When copper interstitial in amorphous Si2N2O (charge +1, mean over cells) is calculated with RPA on r2SCAN's orbitals (remark: not checked against measurements; a learned potential made the glass; the guest binds to a flaw of the glass in some cells; from 1 of 3 cells), the change from r2SCAN in the barrier to migrate 10 Å from its lowest site is -0.13 eV. When an extra Al atom in amorphous HfSiO4 (charge +1, mean over cells) is calculated with RPA on r2SCAN's orbitals (remark: not checked against measurements; a learned potential made the glass; from 1 of 3 cells), the change from r2SCAN in the barrier to migrate 10 Å from its lowest site is 0.14 eV. We ran RPA on r2SCAN's orbitals on an extra Li atom in amorphous silicon oxycarbide with 9% C and no H (charge +1, mean over cells) (remark: not checked against measurements; the glass is a bond-switching model; from 1 of 3 cells) and found that its change from r2SCAN in the barrier to migrate 10 Å from its lowest site is 0.01 eV. When an extra Cu atom in OSG (SiCOH) with a methyl group on every Si (charge +1, mean over cells) is calculated with RPA on r2SCAN's orbitals (remark: not checked against measurements; the glass is a bond-switching model; a saddle is unconfirmed; from 1 of 3 cells), the change from r2SCAN in the barrier to migrate 10 Å from its lowest site is 0.04 eV. We ran RPA on r2SCAN's orbitals on one Li interstitial in carbon-doped oxide (SiCOH) with one in four bridges being CH2 (charge +1, mean over cells) (remark: not checked against measurements; the glass is a bond-switching model; from 1 of 3 cells) and found that its change from r2SCAN in the barrier to migrate 10 Å from its lowest site is 0.03 eV. We ran RPA on r2SCAN's orbitals on sodium interstitial in amorphous La2Si2O7 (charge +1, mean over cells) (remark: not checked against measurements; a learned potential made the glass; from 1 of 2 cells) and found that its change from r2SCAN in the barrier to migrate 10 Å from its lowest site is 0.07 eV. When aluminum interstitial in amorphous HfO2 (charge +3, mean over cells) is calculated with RPA on r2SCAN's orbitals (remark: not checked against measurements; a learned potential made the glass; may be too low, as a lower state was found; a lower path may be missing; from 1 of 4 cells), the change from r2SCAN in the barrier to migrate 10 Å from its lowest site is 0.05 eV. When lithium interstitial in amorphous Ga2O3 (charge +1, mean over cells) is calculated with RPA on r2SCAN's orbitals (remark: not checked against measurements; a learned potential made the glass; from 1 of 2 cells), the change from r2SCAN in the barrier to migrate 10 Å from its lowest site is 0.10 eV.